amorphous InGaZnO4 (cooled at 270 K/ps), Zn atom (neighbours O at 1.89, 1.91, 1.93 and 2.08 Å; nearest metal Ga at 2.78 Å; 4.06 Å from the defect) at an O vacancy (charge +1; the missing O was bonded to 2 In and 1 Ga; nearest metals Ga at 1.8 Å, In at 2.0 Å, In at 2.5 Å, Ga at 3.5 Å and In at 3.5 Å) by r²SCAN (remark: not checked against measurements; a learned potential made the glass; the isotropic part lacks core polarization; this form is never the stable one in HSE06) -> a_iso(⁶⁷Zn) 10.3 MHz, smallest-magnitude principal value of the ⁶⁷Zn hyperfine tensor 9.5 MHz, intermediate-magnitude principal component of the zinc-67 hyperfine interaction 9.6 MHz, largest-magnitude principal value of the ⁶⁷Zn hyperfine tensor 11.8 MHz
Rh (#225), unsupported (100) film with a thickness of 0.76 nm, made, 4-atomic-layer slab, ordered Cl adsorption on the top side at a coverage of 6.9 × 10¹⁴ atoms/cm², conduction along [001] at 300 K by PBEsol on rescaled r²SCAN geometries (remark: not checked against measurements) -> ballistic conductance divided by width (G_b/W) 15.0 G₀/nm, ballistic Landauer conductance per cross-sectional area G/A 1.54 ×10¹⁵ S/m², specific ballistic conductance (G/A) divided by its bulk value 0.643, CRTA conductivity divided by the bulk value at identical τ 0.371